Simulation summary

1. MgZnO2 (space group #115): DFT-PBE lowest optical phonon at the zone centre (negative if imaginary) 180.5 cm⁻¹